DFT results

A neutral vacancy on the Ba sublattice (V_Ba) (site 1 of 2) in Ba3Sc2WO9 [P-3m1, trigonal] (30-atom cell, from the pure elements) was studied in DFT-r2SCAN, where its E_f equals 9.53 eV.
Neutral H in an interstitial position (H_i) in BaPtBi [P-6m2, hexagonal] (24-atom cell, from the pure elements) was studied in DFT-r2SCAN, where its E_f equals 0.00 eV.
Neutral H in an interstitial position (H_i) in TaMn2S6 [C2/m, monoclinic] (27-atom cell, from the pure elements) was studied in r2SCAN+rVV10, where its E_f equals 0.45 eV.
A neutral Sn vacancy in a sheet of PdSnSe4 (36-atom cell, from the pure elements) was studied in DFT-r2SCAN, where its E_f equals 3.92 eV.
Within DFT-PBEsol, a neutral H interstitial in LaInO [P4/nmm] (24-atom cell, from the pure elements) is found to have an E_f of -0.14 eV.
Within DFT-r2SCAN, a neutral vacancy on the Si sublattice (V_Si) (site 1 of 2) in TiMo2Si2C5 [R3m, rhombohedral] (40-atom cell, from the pure elements) is found to have an E_f of 5.90 eV.
A neutral vacancy on the Tc sublattice (V_Tc) in TcSi [P213, cubic] (32-atom cell, Tc-rich) was studied in DFT-PBEsol, where its E_f equals 2.15 eV.
Within AM05, a neutral Pt vacancy in Ir3Pt [P4/mmm] (48-atom cell, Ir-rich) (remark: doubtful: it includes the strain energy of another functional's geometry) is found to have an E_f of 1.97 eV.
Within DFT-HSE06, a neutral Pt vacancy (site 2 of 3) in Yb3Pt4 [R-3] (28-atom cell, Yb-rich) (remark: doubtful: it includes the strain energy of another functional's geometry) is found to have an E_f of -0.45 eV.
Neutral N in an interstitial position (N_i) in As [P-3m1, trigonal] (36-atom cell, from the pure elements) was studied in OFR2 (remark: doubtful: it includes the strain energy of another functional's geometry), where its E_f equals 1.92 eV.
Within DFT (LDA), a neutral P interstitial in Na3Ca3AlP4 [P63mc] (44-atom cell, from the pure elements) (remark: doubtful: it includes the strain energy of another functional's geometry) is found to have an E_f of 1.05 eV.
Within DFT-PBEsol, a neutral Ge interstitial (Ge_i) in Ge10SiC [Cm, monoclinic] (36-atom cell, from the pure elements) is found to have an E_f of 0.62 eV.
Within rev-vdW-DF2, a neutral vacancy on the Sn sublattice (V_Sn) (site 2 of 4) in In3Sn5 [Pmmm, orthorhombic] (32-atom cell, In-rich) (remark: doubtful: it includes the strain energy of another functional's geometry) is found to have an E_f of 0.44 eV.
Within DFT-r2SCAN, a neutral vacancy on the Si sublattice (V_Si) (next to 2 Co, 2 Ir and 1 Si) in La2Ir3CoSi4 [P-4m2, tetragonal] (30-atom cell, from the pure elements) is found to have an E_f of 3.36 eV.
Within DFT-PBEsol, a neutral Ni antisite on the Cu site (Ni_Cu) in CoNiCuSi [F-43m, cubic] (32-atom cell, from the pure elements) is found to have an E_f of -0.13 eV.
Within PET-OMAD-S (machine-learned potential), a neutral Cu antisite on the Au site (Cu_Au) in Pt2Au2Cu3 [P-1, triclinic] (28-atom cell, from the pure elements) is found to have an E_f of -0.20 eV.
A neutral vacancy on the Sc sublattice (V_Sc) in ScMnRh6 [Pmmm, orthorhombic] (32-atom cell, from the pure elements) was studied in DFT-PBEsol, where its E_f equals 4.62 eV.
A neutral Au-on-Cd antisite in RbAuCdS2 [Pcca] (40-atom cell, from the pure elements) was studied in DFT-PBEsol, where its E_f equals 1.83 eV.
A neutral vacancy on the Rh sublattice (V_Rh) (site 5 of 5) in Rh14CuAl [P4/mmm, tetragonal] (32-atom cell, from the pure elements) was studied in DFT-HSE06 (remark: doubtful: it includes the strain energy of another functional's geometry), where its E_f equals 2.19 eV.
Within DFT-HSE06, a neutral Ru antisite on the Sr site (Ru_Sr) in SrRu2IrGa4 [R-3m, rhombohedral] (32-atom cell, from the pure elements) (remark: doubtful: it includes the strain energy of another functional's geometry) is found to have an E_f of 3.57 eV.
Within DFT-PBEsol, a neutral vacancy on the In sublattice (V_In) (7-fold site) in Co3In7 [Im-3m, cubic] (40-atom cell, In-rich) is found to have an E_f of 1.16 eV.
A neutral Ni interstitial (Ni_i) in NiSe2V2O10 [P-1, triclinic] (30-atom cell, from the pure elements) was studied in SCAN+rVV10 (remark: doubtful: it includes the strain energy of another functional's geometry), where its E_f equals 0.20 eV.
Within PET-MAD-S 1.6 (machine-learned potential), a neutral Pd antisite on the Al site (Pd_Al) in ordered PdIn0.75Al0.25 [R3, rhombohedral] (32-atom cell, from the pure elements) is found to have an E_f of 1.16 eV.
A neutral I vacancy in RbKBrI [P4/mmm] (32-atom cell, from the pure elements) was studied in MACE-MPA-0+D3(BJ) (machine-learned potential), where its E_f equals 3.36 eV.